DFT results

Formula	Space group	Method	Relative energy E$_{rel}$ (reference: P42/mnm structure) [meV per atom]
CO$_2$	Pbcn	HSE06+D3	4.30